Simulation summary

We ran harmonic transition-state theory on r2SCAN+rVV10//rev-vdW-DF2 on the reaction Mo(cyclo[CCHCHCHCHCH])* → Mo* + cyclo[CCHCHCHCHCH]* on Mo(321) precovered with 7.2 C per nm² (1.11 nm² of surface per periodic cell) (remark: the same calculation in rev-vdW-DF2 missed its lab check on clean surfaces' barriers; the surface itself rearranges; the layer rearranges into a higher form than its reference, and a lower one may exist; the barrier may be far too high, as the path may not begin at the reactant's lowest pose) and found that its log10 of the forward rate constant in s⁻¹ (200 °C) is -2.4, its log10 of the forward rate constant in s⁻¹ (300 °C) is 0.5, its log10 of the forward rate constant in s⁻¹ (400 °C) is 2.5 and its log10 of the backward rate constant in s⁻¹ (300 °C, per site at unit coverages) is -2.1.
When the dissociation step *CHCHCHCHC → *CHCHCHC + *CH on the (110) facet of IrAl terminated by both Al and Ir is calculated with harmonic transition-state theory on optB88-vdW//rev-vdW-DF2 (remark: the same calculation in rev-vdW-DF2 missed its lab check on barriers), the log10 of the forward rate constant in s⁻¹ (200 °C) is 2.3, the log10 of the forward rate constant in s⁻¹ (300 °C) is 4.2, the log10 of the forward rate constant in s⁻¹ (400 °C) is 5.6 and the log10 of the backward rate constant in s⁻¹ (300 °C, per site at unit coverages) is 5.4.
We ran harmonic transition-state theory on rev-vdW-DF2 on the reaction CCN* → C2* + N* on Si-terminated tetragonal WSi2(112) (remark: this method missed its lab check on barriers; a much lower path may exist) and found that its log10 of the forward rate constant in s⁻¹ (200 °C) is -4.5, its log10 of the forward rate constant in s⁻¹ (300 °C) is -1.5, its log10 of the forward rate constant in s⁻¹ (400 °C) is 0.7 and its log10 of the backward rate constant in s⁻¹ (300 °C, per site at unit coverages) is 1.8.
We ran harmonic transition-state theory on rev-vdW-DF2 on the dissociation of adsorbed CH₃NH into adsorbed CH₃ and NH on the Si-terminated (112) surface of tetragonal MoSi₂ (remark: this method missed its lab check on barriers) and found that its log10 of the forward rate constant in s⁻¹ (200 °C) is -9.8, its log10 of the forward rate constant in s⁻¹ (300 °C) is -5.8, its log10 of the forward rate constant in s⁻¹ (400 °C) is -2.9 and its log10 of the backward rate constant in s⁻¹ (300 °C, per site at unit coverages) is -12.6.
When the reaction Rh(CH2CHCH2)3* + O* → Rh(CH2CHCH2)2* + CH2CHCH2O* on Rh(111) precovered with 5.1 O per nm² (1.57 nm² cell) is calculated with harmonic transition-state theory on RPBE//rev-vdW-DF2 (remark: the barrier may be too high, as the path starts above the reactants' lowest state; the barrier may be too low, as DFT didn't follow the whole path; DFT didn't follow the whole path; may be too fast, as any rise to the separated fragments isn't counted), the log10 of the forward rate constant in s⁻¹ (200 °C, per site at unit coverages) is -8.2, the log10 of the forward rate constant in s⁻¹ (300 °C, per site at unit coverages) is -4.6 and the log10 of the forward rate constant in s⁻¹ (400 °C, per site at unit coverages) is -2.0.
When the CH₃C(CH)C(CH₂)(CH₃)O* + O* → CH₃C(C)C(CH₂)(CH₃)O* + OH* step on the (0001) surface of Ru is calculated with harmonic transition-state theory on rev-vdW-DF2 (remark: this method missed its lab check on barriers), the log10 of the forward rate constant in s⁻¹ (200 °C, per site at unit coverages) is -0.1, the log10 of the forward rate constant in s⁻¹ (300 °C, per site at unit coverages) is 2.3, the log10 of the forward rate constant in s⁻¹ (400 °C, per site at unit coverages) is 4.0 and the log10 of the backward rate constant in s⁻¹ (300 °C, per site at unit coverages) is 3.5.
We ran harmonic transition-state theory on RPBE//rev-vdW-DF2 on the reaction ring-C6* → chain-C6* on Si-terminated PtSi(011) (axes b < a < c) (chain-C6: a chain of bare carbon atoms, ring-C6: a ring of bare carbon atoms) (remark: the surface itself rearranges) and found that its log10 of the forward rate constant in s⁻¹ (200 °C) is 8.5, its log10 of the forward rate constant in s⁻¹ (300 °C) is 9.3, its log10 of the forward rate constant in s⁻¹ (400 °C) is 9.9 and its log10 of the backward rate constant in s⁻¹ (300 °C) is -6.8.
We ran harmonic transition-state theory on optB88-vdW//rev-vdW-DF2 on CHNH₂* → CHNH* + H* on the Si-terminated NbSi₂(101̄2) surface (remark: the same calculation in rev-vdW-DF2 missed its lab check on barriers; the surface itself rearranges) and found that its log10 of the forward rate constant in s⁻¹ (200 °C) is 4.6, its log10 of the forward rate constant in s⁻¹ (300 °C) is 6.1, its log10 of the forward rate constant in s⁻¹ (400 °C) is 7.2 and its log10 of the backward rate constant in s⁻¹ (300 °C, per site at unit coverages) is 2.4.
We ran harmonic transition-state theory on RPBE//rev-vdW-DF2 on the reaction HCHO* → HCO* + H* on Al-terminated Al3Ta(110) and found that its log10 of the forward rate constant in s⁻¹ (200 °C) is 5.4, its log10 of the forward rate constant in s⁻¹ (300 °C) is 6.8, its log10 of the forward rate constant in s⁻¹ (400 °C) is 7.9 and its log10 of the reaction probability per collision from the gas (300 °C) is -3.7.
We ran harmonic transition-state theory on optB88-vdW//rev-vdW-DF2 on the reaction CO* → C* + O* on N-terminated ε-TaN(10-11) (remark: the same calculation in rev-vdW-DF2 missed its lab check on barriers) and found that its log10 of the forward rate constant in s⁻¹ (200 °C) is 6.2, its log10 of the forward rate constant in s⁻¹ (300 °C) is 7.4, its log10 of the forward rate constant in s⁻¹ (400 °C) is 8.3, its log10 of the backward rate constant in s⁻¹ (300 °C, per site at unit coverages) is -5.3 and its log10 of the reaction probability per collision from the gas (300 °C) is 0.0.
We ran harmonic transition-state theory on rev-vdW-DF2 on the reaction cyclo[C(CH2CH3)(SiH3)CHCHCHCH]* → (EtCp)* + SiH3* on Ru/Si-terminated CsCl-type RuSi(110) (remark: this method missed its lab check on barriers; it probably has a faster way to split) and found that its log10 of the forward rate constant in s⁻¹ (200 °C) is 2.5, its log10 of the forward rate constant in s⁻¹ (300 °C) is 4.7, its log10 of the forward rate constant in s⁻¹ (400 °C) is 6.2, its log10 of the backward rate constant in s⁻¹ (300 °C, per site at unit coverages) is 3.8 and its log10 of the reaction probability per collision from the gas (300 °C) is 0.0.
When the reaction CH2NH2* → CH2* + NH2* on Si-terminated C49-TiSi2(021) (axes a < c < b) is calculated with harmonic transition-state theory on rev-vdW-DF2 (remark: this method missed its lab check on barriers), the log10 of the forward rate constant in s⁻¹ (200 °C) is -2.0, the log10 of the forward rate constant in s⁻¹ (300 °C) is 0.7, the log10 of the forward rate constant in s⁻¹ (400 °C) is 2.6 and the log10 of the backward rate constant in s⁻¹ (300 °C, per site at unit coverages) is -7.5.